Formula & Symmetry & System & Theory & Result \\
\hline
KNiGa4As2 & R-3m & spin-orbit: if heavy & phonons alone in r2SCAN, at 300 K & r2SCAN electron-phonon resistivity at 300 K, SOC-corrected where applicable 23.68 uOhm cm; r2SCAN electron mean free path at 300 K, including any spin-orbit correction 18.5 nm \\
Na4AgAu & I422 & spin-orbit: if heavy & the Boltzmann equation for a metal (on r2SCAN's electron-phonon coupling, with PBEsol's spin-orbit correction) & r2SCAN electron-phonon resistivity at 300 K, SOC-corrected where applicable 6.04 uOhm cm; minimum over directions of the phonon-limited resistivity ρ at 300 K (r2SCAN, with SOC correction if any) 3.08 uOhm cm; resistivity anisotropy ρ_max/ρ_min (r2SCAN, with any spin-orbit correction) 3.78; r2SCAN electron mean free path at 300 K, including any spin-orbit correction 26.9 nm; Drude scattering time τ at 300 K 27.7 fs; line resistivity at 8 nm linewidth and 300 K (square cross-section, r2SCAN with any spin-orbit coupling correction) 10.6 uOhm cm \\
Sc4HfN5 & I4/m & spin-orbit: if heavy & the Boltzmann equation for a metal (on r2SCAN's electron-phonon coupling, with PBEsol's spin-orbit correction) & r2SCAN electron-phonon resistivity at 300 K, SOC-corrected where applicable 11.12 uOhm cm; minimum over directions of the phonon-limited resistivity ρ at 300 K (r2SCAN, with SOC correction if any) 10.76 uOhm cm; resistivity anisotropy ρ_max/ρ_min (r2SCAN, with any spin-orbit correction) 1.05; r2SCAN electron mean free path at 300 K, including any spin-orbit correction 18.4 nm; τ_Drude (300 K, r2SCAN, SOC-corrected where applicable) 21.0 fs; line resistivity at 8 nm linewidth and 300 K (square cross-section, r2SCAN with any spin-orbit coupling correction) 27.3 uOhm cm \\
Zr2AlN & P63/mmc & spin-orbit: if heavy & phonons alone in r2SCAN, at 300 K & r2SCAN electron-phonon resistivity at 300 K, SOC-corrected where applicable 24.60 uOhm cm; r2SCAN electron mean free path at 300 K, including any spin-orbit correction 7.0 nm \\
Pd2AgAu2 & Cmmm & spin-orbit: if heavy & the Boltzmann equation for a metal (on r2SCAN's electron-phonon coupling, with PBEsol's spin-orbit correction) & r2SCAN electron-phonon resistivity at 300 K, SOC-corrected where applicable 4.30 uOhm cm; minimum over directions of the phonon-limited resistivity ρ at 300 K (r2SCAN, with SOC correction if any) 4.05 uOhm cm; resistivity anisotropy ρ_max/ρ_min (r2SCAN, with any spin-orbit correction) 1.21; r2SCAN electron mean free path at 300 K, including any spin-orbit correction 38.7 nm; Drude scattering time τ at 300 K 47.0 fs; line resistivity at 8 nm linewidth and 300 K (square cross-section, r2SCAN with any spin-orbit coupling correction) 24.4 uOhm cm \\
Hf2ZnSi2As2 & P-4m2 & spin-orbit: if heavy & the Boltzmann equation for a metal (on r2SCAN's electron-phonon coupling, with PBEsol's spin-orbit correction) & r2SCAN electron-phonon resistivity at 300 K, SOC-corrected where applicable 20.56 uOhm cm; minimum over directions of the phonon-limited resistivity ρ at 300 K (r2SCAN, with SOC correction if any) 14.87 uOhm cm; resistivity anisotropy ρ_max/ρ_min (r2SCAN, with any spin-orbit correction) 5.91; r2SCAN electron mean free path at 300 K, including any spin-orbit correction 15.7 nm; τ_Drude (300 K, r2SCAN, SOC-corrected where applicable) 20.4 fs; line resistivity at 8 nm linewidth and 300 K (square cross-section, r2SCAN with any spin-orbit coupling correction) 45.0 uOhm cm \\
ScTiN2 & I41/amd & spin-orbit: if heavy & phonons alone in r2SCAN, at 300 K & r2SCAN electron-phonon resistivity at 300 K, SOC-corrected where applicable 23.21 uOhm cm; r2SCAN electron mean free path at 300 K, including any spin-orbit correction 4.8 nm \\
MgZr3N4 & Pm-3m & spin-orbit: if heavy & phonons alone in r2SCAN, at 300 K & r2SCAN electron-phonon resistivity at 300 K, SOC-corrected where applicable 16.82 uOhm cm; r2SCAN electron mean free path at 300 K, including any spin-orbit correction 8.1 nm \\